First-principles data

Task: estimate the PBEsol ΔSCF on r2SCAN+rVV10 geometries result for a surface Ru atom (bonded to H and 9 Ru; level with the adsorbate-free surface's top heavy atom; one of 2 alike) beside reacted MeSH (split into CH3S (on Ru) and H (on Ru)) on clean Ru(0001) (surface coverage 0.99 nm⁻²) (remark: its lab check passed, but had no case like this; other products may be lower).
Answer: Ru 3d5/2 core-electron binding energy (CEBE) from EF on a scale anchored to one measured line 279.69 eV and Ru 3d5/2 chemical shift referenced to the substrate's own Ru 3d5/2 line -0.30 eV